Q: What does binary-encounter-Bethe (BEB) theory on G0W0 levels//ωB97X-D3(BJ) give for gaseous SiH(NMe2)2 (name: bis(dimethylamido)hydridosilicon) (remark: not checked against measurements)?
A: The total ionization cross section at an incident electron energy of 50 eV is 20.4 Å², the total ionization cross section at an incident electron energy of 70 eV is 21.3 Å², the total ionization cross section at an incident electron energy of 100 eV is 20.5 Å², the total ionization cross section at an incident electron energy of 200 eV is 16.0 Å², the total ionization cross section at an incident electron energy of 500 eV is 9.25 Å² and the total ionization cross section at an incident electron energy of 1000 eV is 5.57 Å².

Task: estimate the binary-encounter-Bethe (BEB) theory on G0W0 levels//ωB97X-D3(BJ) result for gaseous ZrCp(NH2) (name: amido(cyclopentadienyl)zirconium) (remark: not checked against measurements).
Answer: total ionization cross section at an incident electron energy of 50 eV 21.3 Å², total ionization cross section at an incident electron energy of 70 eV 21.9 Å², total ionization cross section at an incident electron energy of 100 eV 20.8 Å², total ionization cross section at an incident electron energy of 200 eV 16.1 Å², total ionization cross section at an incident electron energy of 500 eV 9.31 Å² and total ionization cross section at an incident electron energy of 1000 eV 5.61 Å²

Q: What does binary-encounter-Bethe (BEB) theory on G0W0 levels//ωB97X-D3(BJ) give for gaseous YH(NEtMe)2 (name: bis(ethylmethylamido)hydridoyttrium) (remark: not checked against measurements)?
A: The total ionization cross section at an incident electron energy of 50 eV is 28.1 Å², the total ionization cross section at an incident electron energy of 70 eV is 29.3 Å², the total ionization cross section at an incident electron energy of 100 eV is 28.2 Å², the total ionization cross section at an incident electron energy of 200 eV is 22.1 Å², the total ionization cross section at an incident electron energy of 500 eV is 12.8 Å² and the total ionization cross section at an incident electron energy of 1000 eV is 7.72 Å².

Task: estimate the binary-encounter-Bethe (BEB) theory on G0W0 levels//ωB97X-D3(BJ) result for gaseous Mo(CO)4(PMe3) (name: tetracarbonyl(trimethylphosphine)molybdenum) (remark: not checked against measurements).
Answer: total ionization cross section at an incident electron energy of 50 eV 30.3 Å², total ionization cross section at an incident electron energy of 70 eV 32.3 Å², total ionization cross section at an incident electron energy of 100 eV 31.7 Å², total ionization cross section at an incident electron energy of 200 eV 25.6 Å², total ionization cross section at an incident electron energy of 500 eV 15.3 Å² and total ionization cross section at an incident electron energy of 1000 eV 9.31 Å²

Task: estimate the binary-encounter-Bethe (BEB) theory on G0W0 levels//ωB97X-D3(BJ) result for gaseous BH(NEtMe) (name: (ethylmethylamido)hydridoboron) (remark: not checked against measurements).
Answer: total ionization cross section at an incident electron energy of 50 eV 12.9 Å², total ionization cross section at an incident electron energy of 70 eV 13.6 Å², total ionization cross section at an incident electron energy of 100 eV 13.1 Å², total ionization cross section at an incident electron energy of 200 eV 10.3 Å², total ionization cross section at an incident electron energy of 500 eV 5.99 Å² and total ionization cross section at an incident electron energy of 1000 eV 3.62 Å²

Task: estimate the binary-encounter-Bethe (BEB) theory on Hartree-Fock orbitals with an ωB97M-V threshold result for gaseous In(NH2)(NHtBu)2 (name: amidobis(tert-butylamido)indium) (remark: not checked against measurements).
Answer: total ionization cross section at an incident electron energy of 50 eV 29.6 Å², total ionization cross section at an incident electron energy of 70 eV 31.8 Å², total ionization cross section at an incident electron energy of 100 eV 31.3 Å², total ionization cross section at an incident electron energy of 200 eV 25.3 Å², total ionization cross section at an incident electron energy of 500 eV 15.1 Å² and total ionization cross section at an incident electron energy of 1000 eV 9.20 Å²